crystal  symmetry  case  functional  remark  result
O-vacancy–2H complex near the interface of an orthorhombic Hf0.5Zr0.5O2(100) layer on amorphous SiO2  -  located 0.7 Å inside the orthorhombic Hf0.5Zr0.5O2 layer from interface 1  HSE06  one site in one model; a lower state of another sort isn't counted; not checked against measurements  total detachment energy of 2 H to free atoms at unchanged charge state +2 5.17 eV; binding energy (positive if bound) relative to 2 free H atoms (Fermi level at mid-gap of orthorhombic Hf0.5Zr0.5O2) 5.17 eV
monoclinic ZrO2  P2_1/c  (Ta(Zr)–Sr(Zr)) defect complex, charge-state-specific ground-state geometry  DD-r2SCAN  not checked against measurements  relaxation volume (charge state -1, electron reservoir at the VBM) 8.7 Å³; defect relaxation volume in charge state -1 at EF = E_CBM 8.4 Å³; formation energy shift per percent of tensile biaxial (001) strain, q = -1, at EF = EV -197 meV/%; rate of change of formation energy with axial tensile strain, stress applied along [100] only, charge -1, electron chemical potential at the valence band maximum -91 meV/%
SnF4 (001)  -  ligand transfer F* + BCl3 → Cl* + BFCl2, which hands Cl to a top Sn atom (originally bonded to 6 F; already with 1 Cl in place of as many F), 1.65 nm² surface cell  transition-state theory on rev-vdW-DF2//r2SCAN+rVV10  r2SCAN+rVV10 missed its lab check on barriers; the products lie above the transition state  base-10 logarithm of the forward rate per unoccupied site in s⁻¹, from the gas at 1 Torr, 150 °C -5.3; base-10 logarithm of the forward rate per unoccupied site in s⁻¹, from the gas at 1 Torr, 250 °C -4.2; base-10 logarithm of the forward rate per unoccupied site in s⁻¹, from the gas at 1 Torr, 350 °C -3.4; log10 of the kinetic constant in s⁻¹ for the adsorbed molecule passing over the barrier at 150 °C 3.5; log10 of the kinetic constant in s⁻¹ for the adsorbed molecule passing over the barrier at 250 °C 4.9; log10 of the kinetic constant in s⁻¹ for the adsorbed molecule passing over the barrier at 350 °C 5.9
clean AlN(10-10) slab  -  band of the torsion of CH3 bonded to N (mixed with the motion of the slab's own bonds; 5 modes per cell) at the reacting site after the step Hf(NMe2)4 → Hf(NMe2)3* + NMe2*, cell area 0.9 nm²  rev-vdW-DF2  not checked against measurements; the product may have lower forms; less sure, as it couples to atoms that were held  IR intensity per cell from the dynamic dipole normal to the surface 1.7 km/mol
(101)-oriented α-cristobalite SiO2 with surface concentrations of 2.4 × 10¹⁴ OSi(CH3)3/cm² and 2.4 × 10¹⁴ OH/cm²  -  surface C atom (bonded to 3 H, and to S of the adsorbate; 0.8 Å below the adsorbate-free surface's top heavy atom) beside reacted SO2 (turned into CH3O2S (with CH3 from the slab, on Si)), surface coverage 0.61 nm⁻²  HSE06 ΔSCF on r2SCAN+rVV10 geometries  its lab check passed, but had no case like this; one of several forms of this termination; other products may be lower  BE(C 1s) relative to E_vac of the surface prior to adsorption (single-line experimental calibration) 289.75 eV
reduction half-reaction [SnCl2(OH)2(H2O)2] + 2 H⁺ + 2 e⁻ ⇌ [SnCl2(H2O)] + 3 H2O in aqueous solution  -  -  PBE0-D3(BJ)/SMD//B3LYP-D4 with 12 explicit outer waters  the method's mean absolute error on like measurements is 0.19 V  standard reduction potential E° versus the standard hydrogen electrode 0.37 V
amorphous ternary oxide containing indium and gallium in a mole ratio of 1 to 5  -  Ga atom (neighbours O at 1.83, 1.85, 1.89 and 1.97 Å; nearest metal Ga at 2.99 Å; 4.15 Å from the defect) at an O vacancy holding one H (charge 0; as H on metal; the missing O was bonded to 1 In and 2 Ga; nearest metals Ga at 1.9 Å, In at 2.2 Å, Ga at 2.3 Å, Ga at 3.1 Å and Ga at 3.5 Å)  r2SCAN  not checked against measurements; a learned potential made the glass; this method's Ga and In couplings were 30 to 70% too small in two measured radicals; the isotropic part lacks core polarization; this form is never the stable one in HSE06  ⁶⁹Ga Fermi-contact hyperfine constant 447 MHz; principal value of A(⁶⁹Ga) with the smallest magnitude 424 MHz; ⁶⁹Ga hyperfine coupling Ayy (intermediate-magnitude principal value) 426 MHz; principal value of A(⁶⁹Ga) with the largest magnitude 491 MHz
Ti-site Pt in amorphous Ti38B25N37  -  site-averaged  r2SCAN  not checked against measurements; a learned potential made the glass; some hops differ from the host atom's; sites were chosen for an easy hop of the host's atom  vacancy binding energy, Eb, with a neighbouring Ti vacancy (positive if attractive) -0.28 eV; Ea(vacancy hop) − Ea(Ti self-hop), from barrier difference minus vacancy binding 0.25 eV
cubic In2O3 (space group Ia-3) in which Si replaces 1.56% of the In atoms (4.8×10²⁰ cm⁻³)  -  periodic supercell, dopant charge state q = 0, site next to 6 O, undoped r2SCAN cell parameters, site point group -3, SOC not included  r2SCAN  not checked against measurements  calculated host bandgap before doping 1.647 eV
O2 adsorbed on fluorinated anatase TiO2(001), with 4.7 terminal F per nm²  -  coverage 0.78 per nm², intact  r2SCAN+rVV10  the real surface's reconstruction is left out  net QTAIM charge of the adsorbate 0.00 e; ΔE_vac on adsorption -0.08 eV; modulus of the adsorbate's Hirshfeld-projected spin magnetic moment 1.97 μB
hydroxylated (010) surface of β-Ga2O3 with OH densities of 5.8 nm⁻² (terminal) and 5.8 nm⁻² (bridging)  -  F atom (in F6Mo; bonded to Mo; one of 4 alike) of reacted MoF6 (split into F5MoO (with O from the slab, on Ga) and F (on Ga)), surface coverage 0.73 nm⁻²  PBEsol ΔSCF on r2SCAN+rVV10 geometries  not checked against measurements; other products may be lower  ΔBE(F 1s) vs. F bonded to Mo in MoF6(g) -3.41 eV
amorphous In-Ga-Zn oxide (In:Ga:Zn = 3:2:1)  -  In atom (with a share of the trapped electrons; neighbours O at 2.18, 2.18, 2.19 and 2.37 Å; nearest metal Ga at 2.68 Å; 1.85 Å from the defect) at an O vacancy holding one H (charge -1; as H on metal; the missing O was bonded to 1 In, 2 Ga and 1 Zn; nearest metals Ga at 1.8 Å, In at 1.9 Å, Ga at 2.3 Å, Zn at 2.3 Å and Ga at 3.5 Å)  LAK on r2SCAN geometries  such values missed their lab check, which had only other elements; a learned potential made the glass; metals trap two of the electrons, and in HSE06 such forms are almost never as stable as charge +1  ¹¹⁵In quadrupole coupling C_Q (eQV_zz/h) -251 MHz; quadrupolar asymmetry parameter ηQ 0.31
reaction Ni(iPr-amd)2* → Ni(CH3CH(CH2)NC(CH3)NCH(CH3)CH3)(iPr-amd)* + H* on Al/Ni-terminated NiAl(110) precovered with 8.5 H per nm²  -  1.64 nm² cell, iPr-amd: N,N'-diisopropylacetamidinate  optB88-vdW//rev-vdW-DF2  the same calculation in rev-vdW-DF2 missed its lab check on clean surfaces' barriers; the barrier may be too low, as DFT didn't follow the whole path; the clean surface was searched harder than the layer  change in transition-state energy from the clean surface, with both energies relative to the gas 0.57 eV
bilayer of H-MoSeTe (Se-Mo-Te from the bottom) on H-MoSeTe (Te-Mo-Se from the bottom) sliding from AbA BcB to AbA CaC stacking  -  registry given bottom first, anions in caps  r2SCAN+rVV10  not checked against measurements  in-plane lattice parameter a constrained to the monolayer value 3.418 Å; magnitude of the electrostatic potential step across a lone H-MoSeTe layer on this lattice 0.788 V; change in the electrostatic potential offset (upper vacuum plateau minus lower) 135.0 mV; switchable 2D sheet polarization (half the size of the change in dipole per area normal to the plane) 0.598 pC/m; interlayer binding energy 21.89 meV/Å^2; interlayer sliding barrier 18.26 meV per unit cell
amorphous In-Zn oxide (In:Zn = 1:3)  -  O atom (bonded to 3 In and 1 Zn; 3.77 Å from the defect) at an O vacancy with one H 3.4 Å away (charge -1; as H on metal; the missing O was bonded to 3 In and 1 Zn; the metals nearest to the vacant site are In at 1.7 Å, Zn at 2.0 Å, Zn at 2.2 Å, Zn at 2.7 Å and Zn at 3.0 Å)  r2SCAN  such values missed their lab check; a learned potential made the glass; it may ionize in a larger cell; metals trap two of the electrons, and in HSE06 such forms are almost never as stable as charge +1; the sign means little, as η is near 1  ¹⁷O quadrupole coupling C_Q (eQV_zz/h) -3.80 MHz; quadrupolar asymmetry parameter ηQ 0.97
slab of GaN with SiO2-covered polar faces  -  Si atom (bonded to 3 O at 1.58 to 1.60 Å and 1 H at 1.60 Å; bonded to the added H; 1.9 Å into the amorphous SiO2 from the interface at the Ga face (0001) of GaN) at an O vacancy with added H (charge +1; 0.9 Å into the amorphous SiO2 from the interface at the Ga face (0001) of GaN) in a stack  PBEsol ΔSCF on HSE06 geometries  atoms' shifts narrowly missed their lab check; one small model of the interface; the frozen core made Si's shifts 12% too large in test molecules  core-level shift (CLS) of Si 2p from its mean binding energy inside the pristine (defect-free) amorphous SiO2 -0.04 eV; initial-state (IS) core-level shift ΔEIS of Si 2p, with the mean binding energy inside the defect-free amorphous SiO2 taken as zero 0.59 eV; final-state shift ΔEFS(Si 2p) vs. the mean line inside a-SiO2 without the defect -0.63 eV
cleavage of the Si–N bond by aqueous OH⁻ in the SiF3-NHCH3 cluster model of SiCN  -  microsolvated by 3 extra waters, 1 mol/L etchant, associative route  ωB97M-V/SMD//B3LYP-D4  this method missed its lab check  fourth transition-state free energy with respect to infinitely separated reactants (silicon–nitrogen bond cleavage, 25 °C) -58.7 kJ mol⁻¹; ΔG(separated reactants → product complex) at 25 °C -109.3 kJ mol⁻¹
amorphous Al3O3N  -  reaction Al-O + H2 → Al-H + H-O of one molecule with one Al-O bond, at one 1.78 Å bond picked for a low product, with the attacked Al bonded to 4 O and 1 N, and the leaving O to 3 Al at angles of 131° and 134° to the bond  r2SCAN on r2SCAN+rVV10 geometries  the same calculation in r2SCAN+rVV10 missed its lab check on reaction energies; a learned potential made the glass; other bonds change too; the search is unsure in glasses with a metal; the attacked bond doesn't fully break  overall reaction energy from the free gas molecule and guest-free glass to the product (negative if downhill) 0.39 eV
zinc-blende GaAs  F-43m  (H(i)–B(Ga)) defect complex, charge 0, spin 1/2, about C3v symmetry, nucleus: Ga with 4 As at 2.44 to 2.46 Å, 5.95 Å from the atom with the most spin, mean of 3 alike  DD-PBE0 on HSE06 geometries  -  net unpaired spin inside the atomic Voronoi polyhedron 0.014 electrons
β-Si3N4(0001) functionalized with NH2 at 6.0/nm² and NH at 6.0/nm²  -  band of the scissor of NH2 bonded to Si (4 modes per cell) at the reacting site before the step Ru(chd)(CO)3 → Ru(chd)(CO)2* + CO (chd = 1,3-cyclohexadiene), cell area 1.5 nm²  rev-vdW-DF2  such values missed their lab check in r2SCAN+rVV10  intensity-weighted centroid of the harmonic frequencies 1482 1/cm
reaction Si2H6* → 2 SiH3* on Co/Si-terminated CoSi(100) precovered with 1.9 (Cp) per nm²  -  surface cell area 1.56 nm²  optB88-vdW//rev-vdW-DF2  the same calculation in rev-vdW-DF2 missed its lab check on clean surfaces' barriers; the clean surface's value is doubtful; the clean surface's cell may differ in width  change in transition-state energy from the clean surface, with both energies relative to the gas -0.03 eV
Mg at the Σ11 (113)[1-10] symmetric tilt grain boundary in fcc Al  -  substituting for Al, 1.08 solute atoms per nm²  PBEsol + Landauer transport  the same calculation in r2SCAN missed its lab check on pure metals' clean boundaries; may not be converged  solute-induced increase in specific grain boundary resistance 0.018 fΩ m²; AR 0.308 fΩ m²; mean probability of electron backscattering at the interface 31.8 %; ballistic Landauer conductance per unit area 1.034 ×10¹⁵ S/m²
diffusion of subsurface P toward the Mo(110) surface  -  from the preferred subsurface site in the top 2.15 Å to the preferred adsorption site, at 1.8 P atoms per nm²  BEEF-vdW on rescaled rev-vdW-DF2 geometries  not checked against measurements; metastable, as a structure with a displaced host atom lies over 1 eV lower; the saddle leads to a state with a displaced host atom; not the effective barrier, as the route passes a lower minimum that would trap the atom  ETS − EIS without zero-point energy 0.00 eV
gas-phase DEA reaction WOCl4(OH2) + e⁻ → WCl4(OH2)⁻ + O  -  -  CCSD(T)//ωB97X-D3(BJ)  not checked against measurements; a large triples correction  thermodynamic threshold (T = 0 K) 3.87 eV
ordered Hf0.5Zr0.5O2  Pc  Co(Hf) center, polar orthorhombic phase, Hf and Zr in alternate (001) planes, charge -3, spin 1, about C1 symmetry, nucleus: O with 1 Zr at 2.01 Å, 1 Hf at 2.04 Å and 1 Co at 2.07 Å, 2.07 Å from the atom with the most spin  r2SCAN on HSE06 geometries  in a test radical the isotropic part was over 25% off the all-electron value  isotropic hyperfine interaction with the oxygen-17 nucleus -12.0 MHz; ¹⁷O anisotropic hfi parameter (A∥ − a)/2 -1.66 MHz
O vacancy with 2 added F atoms near the amorphous ZrO2/amorphous Al2O3 interface  -  depth in a-Al2O3 = 0.1 Å, relative to interface 1  HSE06  one site in one model; this method missed its lab check  isotropic part of the 17O hyperfine tensor at the atom with the largest spin, charge state +3 -55.6 MHz
Nb4N3  I4/mmm  Au diffusion by exchange with a vacancy, substituting for Nb, as a complex with a vacant Nb site  r2SCAN  -  net Bader charge of the Au atom in the transition state -0.47 e; Au magnetic moment at the saddle point 0 μB; saddle-point relaxation volume 3.9 Å³; minimum Au-N distance at the transition state 2.47 Å; minimum Au-Nb distance at the transition state 2.65 Å
sapphire (Al2O3)  -  (H(i)–Si(Al)) defect complex, spin-polarized, total moment 0 μB at charge state 0 and 1 μB at charge state -1  DD-r2SCAN  such values missed their lab check  vertical optical emission energy, conduction band to defect, charge 0 before capture 0.67 eV; vertical electron photoionization energy of the defect in charge state -1 4.57 eV; vertical emission energy for radiative hole capture at charge state -1 5.58 eV; E_abs for hole photoemission to the valence band from q = 0 (vertical) 9.47 eV
the aqueous half-reaction [VO2F2]⁻ + H2O + e⁻ ⇌ [VOF2(OH)2]²⁻  -  -  r2SCAN-D4/SMD//B3LYP-D4 with no outer waters and a literature proton hydration energy  the same calculation in ωB97M-V/SMD missed its lab check; the method's mean absolute error on like measurements is 0.26 V  standard reduction potential E° versus the standard hydrogen electrode -0.73 V
the aqueous cleavage of the Si-O bond of Si(OH)3-OSi(OH)2F (a cluster model of SiO2) by F⁻  -  3 further explicit waters, etchant at 1 mol/L, associative path  r2SCAN-D4/SMD//B3LYP-D4  this method missed its lab check; the change with temperature is unreliable  log10 k (Eyring, per bond, k in s⁻¹, 80 °C, 1 M etchant) 5.0
B4 ZnO  -  (S(O)–Na(Zn)) defect complex, charge 0, spin 1/2, about C3v symmetry, nucleus: O with 3 Zn at 1.91 to 1.94 Å and 1 Na at 2.13 Å, 3.44 Å from the atom with the most spin, mean of 3 alike  HSE06  this charge is never the stable one  local p-channel spin population (PAW-sphere projection) 0.034 electrons
diamond cubic Si  Fd-3m  Ga on Si's site next to S on Si's site, charge 0, spin 1/2, about C3v symmetry, nucleus: Si with 4 Si at 2.36 to 2.37 Å, 5.88 Å from the atom with the most spin, mean of 6 alike  r2SCAN on HSE06 geometries  probably depends on the cell's size  net unpaired spin inside the atomic Voronoi polyhedron 0.009 electrons